DFT results

At the r2SCAN+rVV10 level, Na3Li2SrNbNiAs4 in P1 shows a formation energy per atom of -0.74 eV/atom. At the r²SCAN level, Ba4SrGe2N6 in Cc shows a volumetric mass density of 5.63 g cm⁻³, an E_hull (compound itself excluded from the hull) of -7 meV/atom and an atomisation energy per atom of 4.32 eV/atom. According to DD-RSH-CAM with spin-orbit coupling, ZnAlAsSe in R3m has an offset of the lowest direct gap above the band gap calculated with DD-RSH-CAM of 0.00 eV. According to r2SCANh, NaAu3Ga4S8 in C2 has an optical permittivity ε_opt of 5.10, a lowest optical phonon frequency ω_opt(Γ) of 17 cm^-1 and a max. Gamma-point phonon frequency (incl. LO/TO splitting) of 412 cm^-1.